First-principles data

crystal; space group; functional; result
Rb3Y3NbS8; R-3m; r2SCAN+rVV10 shifted to the HSE06 gap; "calculated absorption onset relative to the band gap 0.16 eV; threshold energy for direct absorption of 10 per micrometer 1.50 eV; coefficient of direct absorption for 589 nm light 0.15 per μm; maximum theoretical PV efficiency for a 0.5-micrometer-thick absorber (direct absorption only) 18.5 %"
K2PdBr4F2; C2/m; r2SCAN+rVV10 shifted to the HSE06 gap; "calculated absorption onset relative to the band gap 1.00 eV; threshold energy for direct absorption of 10 per micrometer 2.60 eV; coefficient of direct absorption for 589 nm light 0.017 per μm; maximum theoretical PV efficiency for a 0.5-micrometer-thick absorber (direct absorption only) 8.4 %"
Ba2CuZn2P3; P63/mmc; r2SCAN shifted to the HSE06 gap; "calculated absorption onset relative to the band gap 1.31 eV; threshold energy for direct absorption of 10 per micrometer 2.19 eV; coefficient of direct absorption for 589 nm light 7.8 per μm; maximum theoretical PV efficiency for a 0.5-micrometer-thick absorber (direct absorption only) 6.0 %"
Ba2Ti3S8; C2/m; r2SCAN+rVV10 shifted to the HSE06 gap; "calculated absorption onset relative to the band gap 0.03 eV; threshold energy for direct absorption of 10 per micrometer 1.99 eV; coefficient of direct absorption for 589 nm light 9.0 per μm; maximum theoretical PV efficiency for a 0.5-micrometer-thick absorber (direct absorption only) 29.3 %"
EuZr(BO3)2; R-3; r2SCAN shifted to the HSE06 gap; "calculated absorption onset relative to the band gap 0.01 eV; threshold energy for direct absorption of 10 per micrometer 2.83 eV; coefficient of direct absorption for 589 nm light 0.00 per μm; maximum theoretical PV efficiency for a 0.5-micrometer-thick absorber (direct absorption only) 8.1 %"
KNa4BiO5; C2/m; r2SCAN shifted to the HSE06 gap; "calculated absorption onset relative to the band gap 0.24 eV; threshold energy for direct absorption of 10 per micrometer 3.12 eV; coefficient of direct absorption for 589 nm light 0.00 per μm; maximum theoretical PV efficiency for a 0.5-micrometer-thick absorber (direct absorption only) 10.5 %"
Ca2Sb2O2Se3; C2/m; r2SCAN shifted to the HSE06 gap; "calculated absorption onset relative to the band gap 0.46 eV; threshold energy for direct absorption of 10 per micrometer 1.83 eV; maximum theoretical PV efficiency for a 0.5-micrometer-thick absorber (direct absorption only) 13.7 %"
K2NiSe2; Immm; r2SCAN+rVV10 shifted to the HSE06 gap; "calculated absorption onset relative to the band gap 1.05 eV; threshold energy for direct absorption of 10 per micrometer 3.46 eV; coefficient of direct absorption for 589 nm light 0.00 per μm; maximum theoretical PV efficiency for a 0.5-micrometer-thick absorber (direct absorption only) 3.2 %"